| compound | method | result |
|---|---|---|
| Ti(cyclo[CCHCHCHCHCH]) adsorbed on Al-terminated Al3Ti(110) | rev-vdW-DF2 | shortest bond between an Ti atom of the adsorbate and an Ti atom of the surface 2.61 Å; d(Ti_ads–Al_surf), shortest 2.73 Å; d(C_ads–Al_surf), shortest 2.01 Å; longest Ti-C bond length in the adsorbate 2.40 Å; d_max(C-C) within the adsorbate 1.46 Å |
| TiBr3 adsorbed on Al-terminated γ-TiAl(110) | rev-vdW-DF2 | shortest bond between an Ti atom of the adsorbate and an Ti atom of the surface 2.69 Å; d(Ti_ads–Al_surf), shortest 2.86 Å; d(Br_ads–Al_surf), shortest 2.55 Å; longest Ti-Br bond length in the adsorbate 2.58 Å |